{"compound": "gold nickel oxide AuNiO2", "space_group": "No. 115", "method": "BLYP", "electronic DOS in a window of about ±0.4 eV centered on the Fermi energy [states/eV per atom]": 0.627}